Computed values

formula & space group & system & method & remark & substitution energy [eV] \\
\hline
barium gallium aluminum germanide Ba$_{2}$Ga$_{3}$Al$_{4}$Ge & P$\bar{4}$m2 & Bi substituting for Ge, 1-in-4 replacement & PET-OMat-S (machine-learned potential) & - & 0.64 \\
Cd2GeAs4 & Pnma & Sb substituting for Cd, 1 in 8 & PET-OMat-S (machine-learned potential) & - & 1.09 \\
intermetallic TiIr$_{6}$Rh & Fm$\bar{3}$m & Au substituting for Rh, 1-in-4 replacement & HSE06 hybrid DFT & - & 1.91 \\
intermetallic TiTa$_{2}$NbCo$_{8}$ & Cm & Hf substituting for Ta (next to 12 Co, 3 Ta and 1 Ti), 1-in-6 replacement & DFT (PBEsol) & doubtful: it relaxed to a cell whose proportions differ from the given one's by over 8% & -0.39 \\
α-silver gallium oxide & R$\bar{3}$m & Sc substituting for Ga, 1-in-7 replacement & PET-OMat-S+D3(BJ) (machine-learned potential) & - & -3.80 \\
HfTa3C3 & R3m & W substituting for Ta (site 3 of 3), 1 in 12 & BEEF-vdW & doubtful: it includes the strain energy of another functional's geometry & 0.56 \\
Cu2GeTe3 & Cc & Ga substituting for Ge, 1 in 6 & r2SCAN meta-GGA & - & -1.06 \\
In7PAsSb5 & P1 & Se substituting for Sb (site 4 of 5), 1 in 10 & optB88-vdW & doubtful: it includes the strain energy of another functional's geometry & -0.47 \\
lanthanum yttrium indium telluride LaY$_{2}$In$_{3}$Te$_{6}$ & C2/m & Cl substituting for Te (site 2 of 2), 1-in-18 replacement & WC & doubtful: it includes the strain energy of another functional's geometry & -0.61 \\
Ga$_{6}$AlP$_{3}$As$_{4}$ & Cm & Cd substituting for Ga (site 3 of 6), 1-in-18 replacement & HSE06 hybrid DFT & doubtful: it includes the strain energy of another functional's geometry & 1.64 \\
Y2AgNi3Ge4 & C222 & Si substituting for Ge (site 2 of 3), 1 in 12 & HSE06 hybrid DFT & doubtful: it includes the strain energy of another functional's geometry & -0.34 \\
calcium iridium oxide Ca$_{4}$IrO$_{6}$ & R$\bar{3}$c & Ga substituting for Ir, 1-in-4 replacement & r2SCAN meta-GGA & - & -2.71 \\
Y$_{8}$Sb$_{3}$PTe$_{4}$ & R$\bar{3}$m & Pb substituting for Sb, 1-in-6 replacement & DFT (PBEsol) & - & 1.27 \\
Ti4PdS8 & C2/m & P substituting for S (site 1 of 3), 1 in 16 & r2SCAN meta-GGA & - & 1.52 \\
indium gallium nitride InGaN$_{2}$ & Cm & Ge substituting for In (site 2 of 4), 1-in-8 replacement & DFT (PBEsol) & - & 0.20 \\
palladium tungsten phosphide PdWP$_{2}$ & P6$_{3}$/mmc & Se substituting for P, 1-in-16 replacement & HSE06 hybrid DFT & - & 0.66 \\
η-carbide-type Ti$_{4}$Ni$_{2}$O & - & Cu substituting for Ni, 1-in-8 replacement & DFT (PBEsol) & - & 0.67 \\
Pd9Ni2Te & P4/mmm & Pt substituting for Pd (site 2 of 4), 1 in 18 & r2SCAN+rVV10 & doubtful: it includes the strain energy of another functional's geometry & -0.42 \\
barium lanthanum aluminum oxide BaLaAl$_{2}$O$_{6}$ & Fm$\bar{3}$m & K substituting for La, 1-in-4 replacement & r2SCAN meta-GGA & - & 8.58 \\
intermetallic Co$_{3}$Ag & P$\bar{6}$m2 & Au substituting for Ag, 1-in-9 replacement & r2SCAN+rVV10 & doubtful: it includes the strain energy of another functional's geometry & -0.36 \\
ScRhAu2 & I-4m2 & Pd substituting for Au (site 2 of 2), 1 in 16 & PET-MAD-S 1.6 (machine-learned potential) & - & -0.18 \\
In$_{2}$AlBSb$_{4}$ & Pmm2 & Si substituting for B, 1-in-4 replacement & HSE06 hybrid DFT & - & -0.96 \\
Sr3Cu2O5 & Immm & F substituting for O (site 2 of 3), 1 in 25 & SevenNet-0 (machine-learned potential) & - & -1.78 \\
Ba2SrNBi & P2/m & Ge substituting for Bi, 1 in 6 & HSE06 hybrid DFT & doubtful: it includes the strain energy of another functional's geometry & 2.31 \\